Simulation summary

ωB97M-V/SMD//B3LYP-D4 run on first transition state for Si-Ge bond cleavage by F⁻ in the SiGe cluster model SiH(SiH3)2-GeH3 in water, 3 further explicit waters, etchant at 1 mol/L, associative path; at this point: Si-F forms finished: Si-Ge Wiberg bond order (bond to the leaving group) = 0.83, intrinsic atomic orbital charge on the central Si = 0.28 e, intrinsic atomic orbital charge on the leaving Ge = 0.06 e, Si-F Wiberg bond order (forming bond) = 0.19
ωB97M-V/SMD//B3LYP-D4 run on second intermediate in the aqueous cleavage of the Si-Ge bond of SiH2(GeH3)-GeH3 (a cluster model of SiGe) by F⁻, 3 further explicit waters, etchant at 1 mol/L, associative path; at this point: with the bond broken and a new group on the center finished: Si-Ge Wiberg bond order (bond to the leaving group) = 0.07, intrinsic atomic orbital charge on the central Si = 0.86 e, intrinsic atomic orbital charge on the leaving Ge = -0.32 e, Si-F Wiberg bond order (new bond) = 0.53
ωB97M-V/SMD//B3LYP-D4 run on first intermediate species in the splitting of the Si–Ge linkage of Si(GeH3)(OH)2–GeH3 (a molecular cluster model of SiGe) by NH3 attack in water, 3 further explicit waters, etchant at 1 mol/L, associative path; at this point: adduct finished: Si-Ge Wiberg bond order (bond to the leaving group) = 0.89, intrinsic atomic orbital charge on the central Si = 1.13 e, intrinsic atomic orbital charge on the leaving Ge = 0.14 e, Si-N Wiberg bond order (new bond) = 0.32
ωB97M-V/SMD//B3LYP-D4 run on intermediate in the aqueous oxidation of the Si-Ge bond of Si(GeH3)3-GeH3 (a cluster model of SiGe) by H2O2, 3 further explicit waters, etchant at 1 mol/L, multistep oxidation; at this point: adduct finished: Si-Ge Wiberg bond order (bond to the leaving group) = 0.75, intrinsic atomic orbital charge on the central Si = 0.29 e, intrinsic atomic orbital charge on the leaving Ge = 0.01 e, Si-O Wiberg bond order (new bond) = 0.31
ωB97M-V/SMD//B3LYP-D4 run on TS1 for Si-Ge hydrolysis of Si(GeH3)2F-GeH3 (SiGe cluster model) in water, 3 further explicit waters, in pure water, associative path; at this point: Si-O forms and 2 H transfers finished: Si-Ge Wiberg bond order (bond to the leaving group) = 0.94, intrinsic atomic orbital charge on the central Si = 0.74 e, intrinsic atomic orbital charge on the leaving Ge = 0.18 e, Si-O Wiberg bond order (forming bond) = 0.43
ωB97M-V/SMD//B3LYP-D4 run on first intermediate in the aqueous cleavage of the Si-Ge bond of Si(GeH3)(OH)2-GeH3 (a cluster model of SiGe) by OH⁻ with N(CH3)4⁺, 3 further explicit waters, etchant at 1 mol/L, its parts already together, associative path; at this point: adduct finished: Si-Ge Wiberg bond order (bond to the leaving group) = 0.64, intrinsic atomic orbital charge on the central Si = 1.33 e, intrinsic atomic orbital charge on the leaving Ge = -0.08 e
ωB97M-V/SMD//B3LYP-D4 run on second transition state in the aqueous oxidation of the Si-Ge bond of Si(GeH3)2(OH)-GeH3 (a cluster model of SiGe) by peracetic acid, 3 further explicit waters, etchant at 1 mol/L, multistep oxidation; at this point: Ge-O forms, Si-Ge breaks and O-O breaks finished: Si-Ge Wiberg bond order (bond to the leaving group) = 0.77, intrinsic atomic orbital charge on the central Si = 0.86 e, intrinsic atomic orbital charge on the leaving Ge = 0.17 e
ωB97M-V/SMD//B3LYP-D4 run on second transition state in the aqueous oxidation of the Si-Ge bond of Si(GeH3)(OH)2-GeH3 (a cluster model of SiGe) by peracetic acid, 3 further explicit waters, etchant at 1 mol/L, multistep oxidation; at this point: Ge-O forms, Si-Ge breaks and O-O breaks finished: Si-Ge Wiberg bond order (bond to the leaving group) = 0.75, intrinsic atomic orbital charge on the central Si = 1.31 e, intrinsic atomic orbital charge on the leaving Ge = 0.13 e
ωB97M-V/SMD//B3LYP-D4 run on second transition state in the aqueous oxidation of the Si-Ge bond of SiH2(OH)-Ge(GeH3)3 (a cluster model of SiGe) by peracetic acid, 3 further explicit waters, etchant at 1 mol/L, multistep oxidation; at this point: 2 H transfers finished: Si-Ge Wiberg bond order (bond to the leaving group) = 0.88, intrinsic atomic orbital charge on the central Si = 0.94 e, intrinsic atomic orbital charge on the leaving Ge = -0.20 e
ωB97M-V/SMD//B3LYP-D4 run on the second transition state in the aqueous cleavage of the Si-Ge bond of Si(OSiH3)2(GeH3)-GeH3 (a cluster model of SiGe under its native oxide) by OH⁻, 3 further explicit waters, etchant at 1 mol/L, associative path; at this point: Si-Ge breaks finished: Si-Ge Wiberg bond order (bond to the leaving group) = 0.47, intrinsic atomic orbital charge on the central Si = 1.38 e, intrinsic atomic orbital charge on the leaving Ge = -0.18 e
ωB97M-V/SMD//B3LYP-D4 run on first transition state in the aqueous oxidation of the Si-Ge bond of SiH2(OH)-Ge(GeH3)3 (a cluster model of SiGe) by HO2⁻, 3 further explicit waters, etchant at 1 mol/L, multistep oxidation; at this point: Si-O forms finished: Si-Ge Wiberg bond order (bond to the leaving group) = 0.90, intrinsic atomic orbital charge on the central Si = 0.95 e, intrinsic atomic orbital charge on the leaving Ge = -0.18 e, Si-O Wiberg bond order (forming bond) = 0.19
ωB97M-V/SMD//B3LYP-D4 run on the first transition state in the aqueous oxidation of the Si-Ge bond of SiH3-GeH3 (a cluster model of SiGe) by H2O2, 3 further explicit waters, etchant at 1 mol/L, multistep oxidation; at this point: Si-O forms and 2 H transfers finished: Si-Ge Wiberg bond order (bond to the leaving group) = 0.94, intrinsic atomic orbital charge on the central Si = 0.53 e, intrinsic atomic orbital charge on the leaving Ge = 0.17 e, Si-O Wiberg bond order (forming bond) = 0.26
ωB97M-V/SMD//B3LYP-D4 run on second intermediate in the aqueous cleavage of the Si-Ge bond of SiH2(GeH3)-GeH3 (a cluster model of SiGe) by HF2⁻ with NH4⁺, 3 further explicit waters, etchant at 1 mol/L, its parts already together, associative path; at this point: with the bond broken and a new group on the center finished: Si-Ge Wiberg bond order (bond to the leaving group) = 0.08, intrinsic atomic orbital charge on the central Si = 0.86 e, intrinsic atomic orbital charge on the leaving Ge = -0.28 e, Si-F Wiberg bond order (new bond) = 0.52
ωB97M-V/SMD//B3LYP-D4 run on the first transition state in the aqueous cleavage of the Si-Ge bond of SiH(OH)2-GeH3 (a cluster model of SiGe) by OH⁻, 3 further explicit waters, etchant at 1 mol/L, associative path; at this point: Si-O forms finished: Si-Ge Wiberg bond order (bond to the leaving group) = 0.89, intrinsic atomic orbital charge on the central Si = 1.26 e, intrinsic atomic orbital charge on the leaving Ge = 0.12 e, Si-O Wiberg bond order (forming bond) = 0.20
ωB97M-V/SMD//B3LYP-D4 run on the first intermediate in the aqueous cleavage of the Si-Ge bond of Si(GeH3)3-GeH3 (a cluster model of SiGe) by HF2⁻, 3 further explicit waters, etchant at 1 mol/L, associative path; at this point: adduct finished: Si-Ge Wiberg bond order (bond to the leaving group) = 0.95, intrinsic atomic orbital charge on the central Si = 0.32 e, intrinsic atomic orbital charge on the leaving Ge = 0.23 e, Si-F Wiberg bond order (new bond) = 0.24
ωB97M-V/SMD//B3LYP-D4 run on the second intermediate in the aqueous cleavage of the Si-Ge bond of SiH2F-GeH3 (a cluster model of SiGe) by HF, 3 further explicit waters, etchant at 1 mol/L, associative path; at this point: with the bond broken and a new group on the center finished: Si-Ge Wiberg bond order (bond to the leaving group) = 0.06, intrinsic atomic orbital charge on the central Si = 1.50 e, intrinsic atomic orbital charge on the leaving Ge = -0.34 e